Compound	Symmetry	Case	Method	Result
PtCoAl	I4mm	(100) surface, 6.9 Å film	PBEsol	density of states within about 0.2 eV of the Fermi level 0.834 states/eV per atom; spin polarisation near the Fermi level -44.26 %; largest spin moment on one atom 1.899 μB
Cd<sub>4</sub>Se<sub>2</sub>STe	Pmm2	-	PET-OMat-S (machine-learned potential)	formation energy -0.58 eV/atom